Calculated properties

Task: estimate the DFT-HSE06 result for tetragonal RhCd3Cu4 (I4/mmm, no. 139).
Answer: density of electronic states g(E) within roughly 0.2 eV on either side of the Fermi level 0.263 states/eV per atom

Q: What does DFT-HSE06 give for trigonal ZrCo2As2 (P-3m1, no. 164)?
A: The calculated band gap is 0.00 eV.

Task: estimate the M06-HF result for orthorhombic NiSiS (Pca21, no. 29).
Answer: calculated Eg^dir 5.911 eV

Q: What does DFT-PBEsol give for tetragonal La4Cu4O4SSe3 (P4mm, no. 99) (ε = +1.6% along [110], all other strain components zero)?
A: The calculated Eg^dir is 1.441 eV.

Task: estimate the r2SCAN+rVV10 result for SnGe6Se3Te4 (R3m) (-0.75% biaxial strain in the (0001) plane).
Answer: calculated band gap 0.18 eV

Q: What does vdW-DF3-opt1 give for VNbO5 (P4/nmm) (+1.5% uniaxial strain along [100])?
A: The calculated band gap is 1.33 eV.

Q: What does DFT (LDA) give for monoclinic SbAs (C2/c, no. 15) (remark: doubtful: it includes the strain energy of another functional's geometry)?
A: The energy relative to the ordered Imm2 structure is 44.06 meV atom⁻¹.

Task: estimate the DFT-r2SCAN result for Be2Hf (P6/mmm).
Answer: density of electronic states g(E) within roughly 0.2 eV on either side of the Fermi level 0.489 states/eV per atom and average Fermi velocity 5.555 10⁵ m/s